Calculated properties

Task: estimate the HSE03 result for WCr2PtC (P4/mmm) (on the lattice of WCr2PtN).
Answer: magnetic moment 0.00 Bohr magnetons per atom

Task: estimate the rev-vdW-DF2 result for SnPtS₃Te (P3m1, No. 156).
Answer: average DOS within approximately ±0.2 eV of the Fermi level 0.368 states/eV per atom